Simulation summary

Within transition-state theory on rev-vdW-DF2//r2SCAN+rVV10, 3-hexyne adsorbed on bare Ru(0001) (1.01 nm² cell, gas at 10 Pa) (remark: this method missed its lab check on desorption) is found to have a common logarithm of the fraction of sites occupied by the intact molecule at equilibrium at 250 °C, disregarding reactions of 0.0.
gaseous IrCl3(NH2) (name: amidotrichloroiridium) was studied in ωB97X-D3(BJ), where its ZPVE equals 0.849 eV, its minimum harmonic frequency ω_min equals 73 cm⁻¹ and its maximum harmonic vibrational wavenumber equals 3622 cm⁻¹.
A free-standing 0.72 nm thick (100) film of Cu (space group Fm-3m) (4 atomic layers, with 7.8 H atoms/nm² adsorbed in an ordered layer on the top face, 300 K, current along [011]) was studied in PBEsol on rescaled r2SCAN geometries (remark: not checked against measurements), where its ballistic-limit G/W (chemical potential shift Δμ = -0.2 eV) equals 7.34 G₀/nm, its ballistic-limit G/W (chemical potential shift Δμ = -0.1 eV) equals 5.94 G₀/nm, its ballistic-limit G/W (chemical potential shift Δμ = +0.1 eV) equals 6.65 G₀/nm and its ballistic-limit G/W (chemical potential shift Δμ = +0.2 eV) equals 6.27 G₀/nm.
Within r2SCAN on r2SCAN+rVV10 geometries, a surface Si atom (bonded to 3 Si, and to Se of the adsorbate; 0.3 Å below the adsorbate-free surface's top heavy atom) beside reacted H2Se (split into HSe (on Si) and H (on Si)) on bare (100)-oriented silicon surface with asymmetric dimers in a primitive (2×2) pattern (coverage 0.85 per nm²) (remark: other products may be lower) is found to have a ground-state q_Bader(Si) of 0.50 e and an atoms-in-molecules (AIM) charge on Si with the core vacancy present and its charge counted of -0.85 e.
The band of the symmetric C-H stretch of CH3 bonded to Si (the higher in wavenumber of 2 such; one mode per cell) at the reacting site after the step O-H* + SiMe2(NMe2)2 → O-SiMe2(NMe2)* + HNMe2 on hydroxylated (-111) face of monoclinic-phase HfO2 with singly coordinated OH at 2.3 nm⁻² and bridging OH at 2.3 nm⁻² (1.3 nm² cell) was studied in rev-vdW-DF2 (remark: the product may have lower forms), where its mean length of the bonds involved in the stretch equals 1.103 Å.
O-site S in ordered Hf0.5Zr0.5O2 (space group P-1) (an ordered alloy, on the 2i site with 1 Hf + 2 Zr + 1 O neighbours at a mean 2.20 Å) was studied in HSE06 hybrid DFT (remark: the host's gap may be too narrow), where its (4+/2+) CTL above the VBM equals 1.57 eV, its (4+/2+) CTL below the CBM equals 3.88 eV, its (2+/0) CTL above the VBM equals 2.11 eV and its (2+/0) CTL below the CBM equals 3.34 eV.
the gas-phase EI fragmentation of (CuCl)2 giving [CuCl]⁺ + CuCl + 2e⁻ was studied in r2SCAN-D4//ωB97X-D3(BJ) (remark: not checked against measurements), where its thermodynamic threshold energy at 0 K equals 12.21 eV.
the reaction H2O* + I* → HI* + OH* on the Al/Ir-terminated IrAl(110) surface was studied in rev-vdW-DF2 (remark: not checked against measurements), where its ΔEr (each adsorbed species calculated separately) equals 1.20 eV.
Within HISS, Al-site Zn in w-AlN (net spin 2 μB at charge +1 and 1 μB at charge 0) (remark: this method missed its lab check) is found to have a (+/0) CTL above the VBM of 0.42 eV and a (+/0) CTL below the CBM of 6.20 eV.
Within r2SCAN on r2SCAN+rVV10 geometries, a surface Al atom (bonded to 4 O and F, and to F of the adsorbate; 1.8 Å below the adsorbate-free surface's top heavy atom) beside intact adsorbed NF3 on amorphous Al2O3 with 7.2 F per nm² (coverage 0.90 per nm²) (remark: one small patch, and a learned potential made the glass; the surface is metastable, as it has a lower form; partly dissociated, with a bond stretched by over 18%; at best metastable, as a reacted form is lower) is found to have a ground-state q_Bader(Al) of 2.53 e and an atoms-in-molecules (AIM) charge on Al with the core vacancy present and its charge counted of 3.00 e.
the gas-phase dissociative electron attachment e⁻ + HfMe3 → HfMe2⁻ + CH3 was studied in ωB97M-V//ωB97X-D3(BJ) (remark: not checked against measurements), where its thermodynamic threshold energy at 0 K equals 2.74 eV.
Within r2SCAN+rVV10, tetragonal (P4mm) BaTiO3(001) sandwiched between SrO-terminated SrRuO3(001) electrodes under short-circuit conditions (17 cation planes thick, ending in TiO2, cubic perovskite SrRuO3 strained to fit the film, abrupt single-domain model) (remark: the same calculation in HSE06 missed its lab check) is found to have a φBn at the interface where P points from the electrode into the film of 1.10 eV, a Schottky barrier for electrons ΦBn (P toward the contact) of 0.39 eV, a hole barrier height for polarization directed away from the interface of 1.11 eV and a hole barrier height for polarization directed toward the interface of 1.82 eV.
Within LAK ΔSCF on r2SCAN geometries, an O atom (neighbours Ga at 1.82 Å (which has 4 O), Zn at 1.87 Å (4 O), Ga at 1.88 Å (3 O); 3.06 Å from the defect) at an O vacancy (charge 0; the missing O was bonded to 3 Ga; nearest metals Ga at 1.4 Å, Ga at 1.7 Å, Ga at 1.9 Å, Zn at 3.5 Å and Zn at 3.5 Å) in amorphous In-Ga-Zn-O (In:Ga:Zn = 1:3:2) (remark: not checked against measurements; a learned potential made the glass) is found to have an oxygen 1s core-level binding energy minus its mean value in the film without defects of -0.21 eV.
The etch step (*O)SiF3 + FNO(g) → *ONO + SiF4(g) (FNO breaking the last Si-O back bond; once the site has reacted with 2 HF) on F/α-cristobalite SiO2(101) at a coverage of 4.9 nm⁻² (1.63 nm² cell) was studied in HSE06-D3(BJ)//r2SCAN+rVV10 with a CCSD(T) cluster correction (remark: r2SCAN+rVV10 missed its lab check on barriers; a lower path may exist), where its activation barrier relative to the adsorbed reactants equals 0.75 eV, its E(TS) − E(separated reactants) equals 0.30 eV and its reverse activation energy relative to the adsorbed products equals 0.58 eV.
Within r2SCAN meta-GGA, an In atom (bonded to 5 O; 2.51 Å from the defect) at interstitial H (charge +1; as a hydroxyl; nearest metals In at 2.5 Å, In at 2.7 Å, In at 2.8 Å, Zn at 2.8 Å and In at 2.9 Å) in amorphous In-Ga-Zn oxide (In:Ga:Zn = 2:1:2) (remark: not checked against measurements; a learned potential made the glass; includes a lasting rearrangement of the glass; without the cell's charged background, about 0.2 eV higher per unit of positive charge; with the core hole its sign may differ) is found to have an initial-state In 1s core-level shift (CLS) from the mean In binding energy in the defect-free film of 0.06 eV and an In 1s binding energy shift in the initial-state approximation, relative to the same atom without the defect of 0.24 eV.
Within HSE06 on r2SCAN geometries, a Zn atom (neighbours O at 1.84, 1.90 and 1.93 Å; H at 1.74 Å; nearest metal Ga at 2.91 Å; 1.74 Å from the defect) at interstitial H (charge 0; as H on metal; nearest metals Zn at 1.7 Å, In at 2.6 Å, In at 2.8 Å, In at 3.0 Å and Ga at 3.2 Å) in amorphous InGaZnO4 of low density (4.75 g/cm³) (remark: a learned potential made the glass; the structure isn't a minimum in HSE06; the isotropic part lacks core polarization; this form is never the stable one in HSE06) is found to have an a_iso(⁶⁷Zn) of -51.7 MHz, a principal ⁶⁷Zn HFCC (smallest in magnitude) of -26.1 MHz, an intermediate-magnitude ⁶⁷Zn A-tensor principal component of -61.0 MHz and a largest-magnitude principal component of the zinc-67 hyperfine interaction of -67.9 MHz.